Crystal  Symmetry  Theory  ΔE_f [eV per atom]
tetragonal KPt3Ga4 intermetallic  P4/mmm  r2SCAN+rVV10  -0.52